## OH-terminated monoclinic HfO₂(-111) (2.3 terminal and 2.3 bridging OH nm⁻²), reaction O-H* + HfCl4 → O-HfCl3* + HCl, 1.31 nm² surface unit cell
r²SCAN+rVV10 results
Hf-O distance of the bond formed in the reaction, in the product geometry: 1.88 Å

## initially clean w-ZnO(10-10) after exchanging 3.0 O per nm² for 2 F each, reaction O(surface) + 2 HF(g) → 2 F(surface) + H2O(g), surface unit cell of 1.34 nm²
r²SCAN+rVV10 results
remark: not checked against measurements
mean ΔE_rxn from zero up to this coverage: -1.71 eV
coverage-averaged reaction energy, 1.5 nm⁻² → this coverage: -1.66 eV